When Ga2Cu4ZrSc [P-6m2, hexagonal] is calculated with HSE06, the near-Fermi-level density of states (DOS, window half-width ≈ 0.2 eV) is 0.296 states/eV per atom.
When ScPtCo2 [P4/mmm] (at 10 GPa) is calculated with PBEsol+SOC, the near-Fermi-level density of states (DOS, window half-width ≈ 0.2 eV) is 1.140 states/eV per atom, the maximum local spin moment is 1.395 μ_B and the magnitude of the largest atomic orbital magnetic moment is 0.101 μ_B.
We ran TASK on ZnRh2Ba2 [R-3m, rhombohedral] (remark: doubtful) and found that its near-Fermi-level density of states (DOS, window half-width ≈ 0.2 eV) is 0.502 states/eV per atom.
When Ga2FeTe4 [P-42m, tetragonal] (-3.6% axial strain in the [001] direction) is calculated with WC (remark: not the ground state), the near-Fermi-level density of states (DOS, window half-width ≈ 0.2 eV) is 0.349 states/eV per atom, the electron spin polarization in an energy window around E_F is -78.00 % and the maximum local spin moment is 3.044 μ_B.
When Ba2Au2Sn [Immm] (-3% biaxial strain in the (100) plane) is calculated with mBEEF, the near-Fermi-level density of states (DOS, window half-width ≈ 0.2 eV) is 0.307 states/eV per atom.
When Ga2Pt2LaSr [P-3m1, trigonal] is calculated with r2SCAN, the near-Fermi-level density of states (DOS, window half-width ≈ 0.2 eV) is 0.588 states/eV per atom, the intraband plasma frequency ω_p (isotropic average) is 4.620 eV, the ħω_p,ab is 5.103 eV, the Drude plasma energy ħω_p along the c axis is 3.458 eV, the product of resistivity and electron mean free path, averaged over directions is 14.26 10⁻¹⁶ Ω m² and the product of resistivity and electron mean free path in the ab plane is 12.52 10⁻¹⁶ Ω m².
When NiCu2O2 [P-3m1, trigonal] is calculated with WC, the near-Fermi-level density of states (DOS, window half-width ≈ 0.2 eV) is 0.463 states/eV per atom, the electron spin polarization in an energy window around E_F is 65.06 % and the maximum local spin moment is 0.831 μ_B.
We ran HISS on MoV2TaC4 [R3m] and found that its near-Fermi-level density of states (DOS, window half-width ≈ 0.2 eV) is 0.270 states/eV per atom.
We ran HSE06 on AlZnMgCa [F-43m, cubic] (P = 4.5 GPa) and found that its near-Fermi-level density of states (DOS, window half-width ≈ 0.2 eV) is 0.255 states/eV per atom and its average Fermi velocity is 10.60 10⁵ m/s.
When PtCu [P4/mmm] is calculated with PBEsol, the near-Fermi-level density of states (DOS, window half-width ≈ 0.2 eV) is 1.026 states/eV per atom, the average Fermi velocity is 3.724 10⁵ m/s, the intraband plasma frequency ω_p (isotropic average) is 6.761 eV, the ħω_p,ab is 6.965 eV, the Drude plasma energy ħω_p along the c axis is 6.335 eV and the product of resistivity and electron mean free path, averaged over directions is 6.581 10⁻¹⁶ Ω m².
We ran LDA on GaNb2 [P-62m, hexagonal] and found that its near-Fermi-level density of states (DOS, window half-width ≈ 0.2 eV) is 0.676 states/eV per atom.
When InNiY [P-62m, hexagonal] is calculated with r2SCAN, the near-Fermi-level density of states (DOS, window half-width ≈ 0.2 eV) is 0.755 states/eV per atom.
When VMoSe4 [P-6m2, hexagonal] (using the MoVS4 cell parameters) is calculated with rMS-RPBEl, the near-Fermi-level density of states (DOS, window half-width ≈ 0.2 eV) is 0.175 states/eV per atom, the electron spin polarization in an energy window around E_F is -14.53 % and the maximum local spin moment is 0.894 μ_B.
We ran r2SCAN on Ti2V2CN [Pm, monoclinic] and found that its near-Fermi-level density of states (DOS, window half-width ≈ 0.2 eV) is 0.520 states/eV per atom, its intraband plasma frequency ω_p (isotropic average) is 2.841 eV and its product of resistivity and electron mean free path, averaged over directions is 16.80 10⁻¹⁶ Ω m².
When GaMn2Ge [Fm-3m, cubic] is calculated with PBEsol+SOC, the near-Fermi-level density of states (DOS, window half-width ≈ 0.2 eV) is 1.092 states/eV per atom, the maximum local spin moment is 2.913 μ_B and the magnitude of the largest atomic orbital magnetic moment is 0.044 μ_B.
When SnInNi6 [P-6m2, hexagonal] is calculated with r2SCAN+SOC, the near-Fermi-level density of states (DOS, window half-width ≈ 0.2 eV) is 1.027 states/eV per atom.